Calculated properties

crystal & space group & method & result \\
\hline
Y$_4$InC$_2$S & #187 & r²SCAN & unscreened plasma energy of free electrons 2.74 eV; least unscreened plasma energy over polarisations 0.18 eV; lowest plasmon 13.60 eV; sunlight absorbed by an opaque piece 60 %; daylight through a 10 nm film 46 %; width of hyperbolic range 0.28 eV \\
Ba$_3$Ag$_4$Ge$_2$ & #12 & r²SCAN & unscreened plasma energy of free electrons 2.42 eV; least unscreened plasma energy over polarisations 0.92 eV; lowest plasmon 7.88 eV; plasmonic quality −ε1/ε2 at 633 nm 0.47; sunlight absorbed by an opaque piece 48 %; daylight through a 10 nm film 44 % \\